formula & space group & theory & result \\
\hline
SrAg$_2$Ga$_3$ & Cmcm & r²SCAN & ω$_p$ 2.98 eV; root-mean-square Fermi velocity 5.67 ×10⁵ m/s; interconnect figure of merit ρλ 35.0 ×10⁻¹⁶ Ω m²; plasma frequency along the direction where it is lowest 2.15 eV; maximum plasma frequency 3.56 eV; ρλ along the most favorable axis 27.2 ×10⁻¹⁶ Ω m² \\
NdIrSi3 & I4mm & r²SCAN & ω$_p$ 4.01 eV; root-mean-square Fermi velocity 6.33 ×10⁵ m/s; interconnect figure of merit ρλ 20.5 ×10⁻¹⁶ Ω m²; plasma frequency along the direction where it is lowest 3.90 eV; maximum plasma frequency 4.07 eV; ρλ along the most favorable axis 20.1 ×10⁻¹⁶ Ω m² \\
Y2Ni3Ga & P63/mmc & r²SCAN & ω$_p$ 3.25 eV; root-mean-square Fermi velocity 3.05 ×10⁵ m/s; interconnect figure of merit ρλ 15.3 ×10⁻¹⁶ Ω m²; plasma frequency along the direction where it is lowest 2.62 eV; maximum plasma frequency 4.24 eV; ρλ along the most favorable axis 9.34 ×10⁻¹⁶ Ω m² \\
VMo$_2$B$_2$ & Cmmm & r²SCAN & ω$_p$ 4.95 eV; root-mean-square Fermi velocity 4.97 ×10⁵ m/s; interconnect figure of merit ρλ 10.6 ×10⁻¹⁶ Ω m²; plasma frequency along the direction where it is lowest 4.16 eV; maximum plasma frequency 5.33 eV; ρλ along the most favorable axis 9.16 ×10⁻¹⁶ Ω m² \\
PuWN$_3$ & R3c & r²SCAN & ω$_p$ 0.40 eV; root-mean-square Fermi velocity 1.47 ×10⁵ m/s; interconnect figure of merit ρλ 649 ×10⁻¹⁶ Ω m²; plasma frequency along the direction where it is lowest 0.39 eV; maximum plasma frequency 0.41 eV; ρλ along the most favorable axis 629 ×10⁻¹⁶ Ω m² \\
MnCuZn2 & Fm-3m & r²SCAN & ω$_p$ 7.41 eV; root-mean-square Fermi velocity 9.11 ×10⁵ m/s; interconnect figure of merit ρλ 9.33 ×10⁻¹⁶ Ω m²; spin polarization of the current 62 % \\
Ba$_3$ZnGe$_3$ & C2/m & r²SCAN & ω$_p$ 0.95 eV; root-mean-square Fermi velocity 2.91 ×10⁵ m/s; interconnect figure of merit ρλ 171 ×10⁻¹⁶ Ω m²; plasma frequency along the direction where it is lowest 0.80 eV; maximum plasma frequency 1.13 eV; ρλ along the most favorable axis 129 ×10⁻¹⁶ Ω m² \\
Mn$_2$NiN & P6$_3$/mmc & r²SCAN & ω$_p$ 3.18 eV; root-mean-square Fermi velocity 2.91 ×10⁵ m/s; interconnect figure of merit ρλ 15.2 ×10⁻¹⁶ Ω m²; plasma frequency along the direction where it is lowest 2.59 eV; maximum plasma frequency 3.43 eV; ρλ along the most favorable axis 13.2 ×10⁻¹⁶ Ω m² \\